G0W0@ωB97X-D3(BJ)//ωB97X-D3(BJ) predicts that gaseous P(NH2)3 (name: triaminophosphine) has an IE of occupied level 1, numbered from the top with degenerate levels merged of 8.5 eV, an IE of occupied level 2, numbered from the top with degenerate levels merged of 9.6 eV, an IE of occupied level 3, numbered from the top with degenerate levels merged of 11.0 eV, an IE of occupied level 4, numbered from the top with degenerate levels merged of 11.7 eV, an IE of occupied level 5, numbered from the top with degenerate levels merged of 14.1 eV and an IE of occupied level 6, numbered from the top with degenerate levels merged of 14.9 eV.
r2SCAN molecular dynamics predicts that one impact of a neutral 25 eV Kr atom on Si-CH3-capped amorphous SiO2 with 4.1 groups per nm² (incident along the normal, on a line that passes 0.98 Å from H 1.2 Å above the top and 1.54 Å from H 1.4 Å above the top, slab at 0 K, depths below the host's highest atom, negative above it) (remark: one trajectory, not a mean; a learned potential made the glass) has a nearest-neighbor distance of the projectile at t = 1.3 fs of 3.08 Å, a nearest-neighbor distance of the projectile at t = 10.3 fs of 2.46 Å, a nearest-neighbor distance of the projectile at t = 19.3 fs of 2.07 Å, a nearest-neighbor distance of the projectile at t = 28.3 fs of 2.07 Å, a nearest-neighbor distance of the projectile at t = 35.8 fs of 1.98 Å and a nearest-neighbor distance of the projectile at t = 38.8 fs of 1.92 Å.
HSE06 gives the vacancy-Mg pair (V(O)–Mg(Hf)) in ferroelectric orthorhombic HfO2 (charge -1, spin 1/2, on the O site with 3 Hf at a mean 2.10 Å, about C1 symmetry, nucleus: O with 2 Hf at 2.00 to 2.08 Å and 1 Mg at 2.12 Å, 3.18 Å from the atom with the most spin) (remark: the electron may be partly the host's own) an oxygen-17 hyperfine interaction tensor eigenvalue closest to zero of -20.0 MHz, a ¹⁷O principal hyperfine coupling constant (middle by magnitude) of -20.1 MHz, a largest-magnitude principal value of the ¹⁷O hyperfine tensor of -29.3 MHz and a core-polarization contribution to the ¹⁷O isotropic hyperfine coupling constant of 2.10 MHz.
r2SCAN with HSE06 band edges + a polaron self-interaction correction predicts that a La-for-In substitution in InAl3P4 [P-43m] (an ordered alloy) (remark: less sure for a partly filled d or f shell; may be too deep; the host's gap may be too narrow) has a transition level ε(+/0) measured from the VBM of 0.20 eV and a transition level ε(+/0) measured down from the CBM of 2.20 eV.
TASK predicts that interstitial oxygen close to the interface of SiO2 with the (11-20) face of 4H-SiC (1.0 Å into the amorphous SiO2 from interface 2, bonded to 2 Si at charge +2, bonded to 2 Si at charge -2) (remark: one site in one model; its rebonding leaves an atom further out short of a bond; the same calculation in HSE06 missed its lab check) has a thermodynamic transition level ε(0/-2) relative to the 4H-SiC valence band maximum of 2.04 eV.
HISS gives a vacant O site with 2 N occupying 2 adjacent O sites, near the amorphous HfO2/amorphous InGaZn4O7 interface (0.6 Å into the amorphous InGaZn4O7 from interface 1) (remark: one site in one model; one charge is only metastable; the glass itself may hold the carrier; the defect moves or rebonds away from this site; a nearby site is lower; a lower state of another sort isn't counted; includes a wider rearrangement of the stack; an unsure charge correction; the same calculation in HSE06 missed its lab check) a (+6/+5) charge transition level above the a-InGaZn4O7 VBM of 3.67 eV.
r2SCAN on HSE06 geometries predicts that Zr on Ga's site next to interstitial O in β-Ga2O3 [C2/m] (charge 0, spin 1/2, on the Ga site with 6 O at a mean 2.00 Å, about C1 symmetry, nucleus: Zr with 7 O at 2.05 to 2.24 Å, part of the defect, 2.08 Å from the atom with the most spin) (remark: this charge is never the stable one; the isotropic part is numerically unsure by about 3 MHz; the isotropic part lacks core polarization; in a test radical the isotropic part was over 25% off the all-electron value) has a ⁹¹Zr isotropic hyperfine coupling constant of 14.8 MHz.
rev-vdW-DF2//r2SCAN+rVV10 gives the reaction Hf* + 4 F* + CH3OH(g) → Hf vacancy + HfF3(OCH3)(g) + HF(g) at a top Hf atom (originally bonded to 6 F; already out on the surface, 6.3 Å from its lattice site) on fluorinated (-111) surface of monoclinic HfO2 with 18.3 F atoms per nm² (in a rebuilt form of the surface, 1.31 nm² cell) (remark: r2SCAN+rVV10 missed its lab check on which materials etch; the surface has many rebuilt forms, and lower ones may exist; the surface is metastable, as it has a lower form) a ΔE_rxn per atom removed (overall reaction) of 2.35 eV.
HSE06 predicts that missing O atom with 2 F atoms added, near the boundary of amorphous ZrO2 on amorphous SiO2 (0.3 Å into the amorphous ZrO2 from interface 1) (remark: one site in one model; a lower structure may be missing; not checked against measurements) has a binding energy relative to 2 separated F interstitials 4.9 Å deep in amorphous SiO2 (positive for binding), with the Fermi level at the a-ZrO2 VBM of 5.51 eV and an E_bind (>0 if bound) with respect to 2 separate F_i at 4.9 Å inside a-SiO2, EF at the a-ZrO2 mid-gap of 5.51 eV.
PBE0-D3(BJ)/SMD//B3LYP-D4 with no outer waters gives the aqueous conversion of [FeI(H2O)5]⁺ (octahedral, quintet) to [FeI(H2O)4]⁺ (trigonal bipyramidal, quintet) (balanced by liquid water) (remark: not checked against measurements) a ΔG° at 25 °C of 5.7 kJ mol⁻¹.
r2SCAN+rVV10 predicts that an O atom (bonded to C) of intact adsorbed CoCp(CO)2 on bare anatase TiO2(101) (coverage 0.86 per nm²) has an O-C bond distance of 1.15 Å and a height h above the top non-H atom of the adsorbate-free slab of 2.5 Å.
TASK on r2SCAN+rVV10 geometries predicts that 2H-MoSe2 (P63/mmc) substitutionally doped with bromine to 6.7×10²⁰ cm⁻³ (2.08% of the selenium sites) (bulk layered crystal, periodic array of neutral dopants, at the undoped r2SCAN+rVV10 lattice, no spin-orbit coupling) (remark: not checked against measurements; its carriers are neither clearly free nor bound) has a height of the conduction valley at 0.25 of the K-to-H distance above the conduction band minimum in the pristine host of 0.032 eV, an energy depth of the K valence valley under the valence band edge, undoped host of 0.330 eV and a doped-minus-undoped depth of the valence valley at K below the valence band edge of -0.009 eV.
r2SCAN+rVV10//rev-vdW-DF2 predicts that the surface step HCOOH* + O* → HCOO* + OH* on an Ru(10-15) slab carrying 8.9 preadsorbed O atoms per nm² (1.35 nm² cell) (remark: the same calculation in rev-vdW-DF2 missed its lab check on clean surfaces' barriers; the layer rearranges into a higher form than its reference, and a lower one may exist; the search may have missed a lower arrangement of the layer) has a reverse Ea relative to isolated adsorbed products of 0.97 eV and a transition-state destabilisation relative to the clean surface, both energies referenced to the gas (positive = less stable) of 1.26 eV.
r2SCAN+rVV10//rev-vdW-DF2 predicts that surface decomposition of CH3NH2* to CH3NH* + H* on the Al termination of Ni2Al3(10-11) (remark: not checked against measurements) has a reaction energy E_rxn, non-interacting separate adsorbates of -0.89 eV.
HSE06 predicts that a Mn-for-Si substitution in Si2N2O [Cmc2_1] (charge -2, spin 5/2, about C1 symmetry, nucleus: Si with 1 O at 1.64 Å and 3 N at 1.64 to 1.75 Å, 3.0 Å from the atom with the most spin) (remark: the isotropic part lacks core polarization) has a Si-29 contact hyperfine constant of -3.66 MHz and an axial spin-dipolar term b of the ²⁹Si A-tensor (A∥ = a_iso + 2b) of -0.53 MHz.
rev-vdW-DF2 predicts that a single Mg_Si substitution 4.5 Å below the Si-terminated (10-11) surface of hexagonal MoSi2 has a Mg z-coordinate relative to the top atoms of the clean slab (positive towards vacuum) of -4.52 Å, a Mg displacement from the ideal lattice site of 0.02 Å, a d_min(Mg–Si) of 2.58 Å, a d_min(Mg–Mo) of 2.65 Å, a Mg Bader charge of 1.47 e and a maximum displacement of the host atoms of 0.12 Å.
r²SCAN predicts that N on O's site in rhombohedral LaAlO3 [R-3c] (charge +3, C1 symmetry, atom: the defect's N, with 2 O, 1 Al and 2 La as neighbours) has an Einstein wavenumber ν̃_E in the stiffest direction with the remaining atoms held fixed of 732 cm⁻¹, a second-highest vibrational wavenumber from the single-atom partial Hessian (all other atoms frozen) of 637 cm⁻¹ and an Einstein wavenumber along the softest principal axis (all other atoms fixed) of 536 cm⁻¹.
PBEsol ΔSCF on HSE06 geometries predicts that a Zn atom (bonded to 3 O at 1.95 to 2.15 Å and 1 C at 2.13 Å; bonded to the added C; 2.0 Å into the amorphous InGaZn4O7 from the interface) at C on O's site with added H (charge 0; spin moment 1 μB; 1.4 Å into the amorphous InGaZn4O7 from the interface) in a stack of amorphous InGaZn4O7 capped with amorphous Al2O3 (remark: atoms' shifts narrowly missed their lab check; one small model of the interface; includes a wider rearrangement of the stack; atoms move off their sites) has a contribution of initial-state effects to the zinc 2p XPS shift compared with the same atom without the defect of 0.73 eV and a ΔEB^final(Zn 2p), screening term only, vs. the same atom without the defect of -0.63 eV.
RPBE//rev-vdW-DF2 predicts that Al(hfac)(CH3) adsorbed on Rh(100) (hfac: hexafluoroacetylacetonate) (remark: the same calculation in rev-vdW-DF2 missed its lab check) has a reaction energy of formation from solid aluminum and the gases CH4, H2O, HF and H2 of 9.56 eV.
r2SCAN+rVV10 predicts that the etch step COF2(g) → COF (on 2 Si) + F (on 1 Si) (COF2 breaking its C-F bond) on clean silicon (100) surface with buckled Si-Si dimers and p(2×2) periodicity (1.18 nm² cell) (remark: the path starts from an adduct; the saddle covers only a later part of the step) has a change in zero-point energy from the adsorbed state to the transition state of -0.03 eV.
BEEF-vdW on rescaled rev-vdW-DF2 geometries gives an atomic N overlayer on RuAl(110) with mixed Al/Ru termination (5.3 N atoms/nm²) (remark: the same calculation in rev-vdW-DF2 missed its lab check on pure metals) a mean adsorption energy per N atom, N taken from gaseous NH3 minus 3/2 H2, negative if exothermic of 0.31 eV.
HISS predicts that interstitial H in the near-interface region of the HfO2/GaN(0001) system (0.1 Å into the GaN from interface 2, the N face, (000-1), of GaN against HfO2, bonded to 1 N at charge +1, bonded to 2 Hf at charge -1) (remark: one site in one model; shallow levels aren't counted) has an equilibrium trap charge state with the Fermi level at Ev of GaN of 1 e and a stable charge state at the CBM of GaN of -1 e.
HSE06 gives a Sn-for-As substitution in zinc-blende GaAs (charge 0, spin 1/2, about C1 symmetry, nucleus: As with 4 Ga at 2.45 to 2.48 Å, 3.98 Å from the atom with the most spin) (remark: probably depends on the cell's size; sensitive to the k-mesh; rough, as it's sensitive to the k-mesh; the sign means little, as η is near 1) a quadrupole coupling constant e²qQ/h of ⁷⁵As of -7.13 MHz and an asymmetry parameter of the electric-field-gradient (EFG) tensor of 0.99.
HSE06-D3(BJ)//r2SCAN+rVV10 with a ωB97M-V cluster correction gives the etch step (*Ge)GeF3 + HF(g) → *GeH + GeF4(g) (HF breaking the last Ge-Ge back bond; once the site has reacted with 2 F2) on F-Ge(100) surface (2×1, 1 F on each dimer atom) (1.28 nm² cell) (remark: r2SCAN+rVV10 missed its lab check on barriers; may include the relief of strain in an etched pit; other bonds change too) an energy barrier for the back reaction from the adsorbed product complex of 1.79 eV.